Li2BrI (I-42d), (110) facet, thickness t = 6.4 Å | LDA | ionization potential: 6.73 eV
CdBi2PbO6 (R3), oxygen-site nitrogen (N(O)) (site 1 of 2), 1 out of 24 | HISS (remark: doubtful: the cells may differ in a second way, such as a distortion that only some of them made, so their differences needn't come from the stated change) | calculated widest gap near the Fermi level: 2.739 eV | calculated gap between filled and empty levels: 2.739 eV
Hf4SnC2Se (P-6m2), selenium-site chlorine (Cl(Se)), 1 out of 4 | r²SCAN | lattice constant a: 3.380 Å | lattice constant c: 13.41 Å | mean distance from the doped site to its 6 nearest neighbours: 2.786 Å | change in volume per atom: -0.209 %
Y7Ni2Se2 (Imm2) | HSE06 | calculated band gap: 0.00 eV
Zr4CoAg (P4/mcc) | GAM (remark: doubtful: it includes the strain energy of another functional's geometry) | formation energy: 0.03 eV/atom
Cs2SiS3 (C2/m), neutral sulfur antisite on the silicon site (S(Si)), pure-element reservoirs, 36-atom supercell | HSE06 | formation energy: 4.43 eV
ZrNi3Ge2 (P63/mmc), (10-10) facet, thickness t = 3.4 Å | r2SCAN+rVV10 | density of states within about 0.2 eV of the Fermi level: 0.791 states/eV per atom
WGeAs (C2/m), (010) facet, thickness t = 4.9 Å | PBEsol | surface energy: 1.82 J/m2
Ti4CoBi2 (I4/mcm), (101) facet, thickness t = 10.9 Å | HSE06 (remark: doubtful: it includes the strain energy of another functional's geometry) | surface energy: 1.59 J/m2
ScCoPtGa (F-43m), (110) surface, 8.7 Å film | r²SCAN | density of states within about 0.2 eV of the Fermi level: 0.379 states/eV per atom | spin polarisation near the Fermi level: 5.31 % | largest spin moment on one atom: 1.492 μB
Gd2V2O7 (P-1) | HSE06 (remark: not the ground state; doubtful) | calculated widest gap near the Fermi level: 2.366 eV
TiV3N2 (Imma) | vdW-DF-cx | density of states within about 0.4 eV of the Fermi level: 0.823 states/eV per atom
tialite (Al2TiO5), titanium-site iron (Fe(Ti)), 1 out of 6 | HSE06 | calculated widest gap near the Fermi level: 2.519 eV | calculated gap between filled and empty levels: 2.519 eV | net spin moment of the cell: 4 μB | largest spin moment on one atom: 3.339 μB
Ti4CuAl (P4/mmm), neutral copper antisite on the titanium site (Cu(Ti)) (next to 4 Al and 8 Ti), pure-element reservoirs, 24-atom supercell | MACE-MPA-0 (machine-learned potential) | formation energy: 0.66 eV
Cd3SSeTe (Cc), (010) facet, thickness t = 7.5 Å | PBEsol | ionization potential: 5.57 eV
Au2CuSn (R3m), Pd substituting for Au (10-fold site), 1 in 16 | r²SCAN | lattice constant a: 4.358 Å | lattice constant c: 13.71 Å | mean distance from the doped site to its 10 nearest neighbours: 2.780 Å | change in volume per atom: -0.725 %